DFT results

formula & space group & theory & result \\
\hline
Al$_{3}$C$_{5}$Zr$_{3}$ & P6$_{3}$/mmc, #194 & r²SCAN, harmonic & minimum optical phonon frequency at q = 0 (r2SCAN, imaginary given as negative) 60 cm-1; ω$_{max}$(Γ) (r2SCAN, no LO-TO splitting) 790 cm-1; lowest wavenumber of the cell-doubling phonons calculated with r2SCAN (negative if imaginary) -54 cm-1; wavenumber of the largest imaginary mode at the r²SCAN level (written as negative, 0 if absent) -54 cm-1; highest lattice vibrational frequency from the r2SCAN meta-GGA 816 cm-1 \\
InScTe$_{3}$ & P3m1, #156 & r²SCAN+rVV10, harmonic & minimum optical phonon frequency at q = 0 (r2SCAN, imaginary given as negative) 25 cm-1; ω$_{max}$(Γ) (r2SCAN, no LO-TO splitting) 241 cm-1; lowest wavenumber of the cell-doubling phonons calculated with r2SCAN (negative if imaginary) 16 cm-1; highest lattice vibrational frequency from the r2SCAN meta-GGA 248 cm-1; avg. phonon freq. (DFT, r2SCAN) 120 cm-1; upper edge divided by lower edge of the lowest-frequency gap in the r2SCAN phonon spectrum (set to 1 without a gap) 1.17 \\